First-principles data

monoclinic HfO2 (space group #14), Cu incorporated on the Hf sublattice (Cu_Hf), minimum-energy configuration at every charge state | HSE06 (remark: the spin is unsure; the supercell may bias an open shell's anisotropy; not checked against measurements) | transition level above the valence band top at a hydrostatic volume change of -1.5% (-1/-2) 1.603 eV | transition level above the valence band top at a hydrostatic volume change of +1.5% (-1/-2) 1.407 eV | transition level above the valence band top at -2% biaxial strain in the (001) plane (-1/-2) 1.943 eV | transition level above the valence band top at +2% biaxial strain in the (001) plane (-1/-2) 1.186 eV | transition level above the valence band top at -1% strain under uniaxial stress along [100] (-1/-2) 1.552 eV | transition level above the valence band top at +1% strain under uniaxial stress along [100] (-1/-2) 1.456 eV